According to rev-vdW-DF2, a neutral native lanthanum interstitial in La-Ta-Sn compound LaTa6Sn6 in P6/mmm (26-atom cell, from the pure elements) (remark: doubtful: it includes the strain energy of another functional's geometry) has a ΔEf of 3.5 eV.
According to TPSS, Mg2NiS3O in Amm2 has an electronic density of states near the Fermi level (within about 0.4 eV) of 0.270 states/eV per atom.
At the HSE06 level, the (001) surface of ZrCoSi in Pnma (17.6 Å film) (remark: doubtful: it includes the strain energy of another functional's geometry) shows a surface energy of 2.8 J m⁻².
According to r2SCAN, a thin film exposing the (110) face of Sr-Zr-Pt compound SrZrPt2 (about 10 Å thick (on the ordered crystal's own axes), with Ba for the outermost Sr) has a work function Φ of 2.6 eV.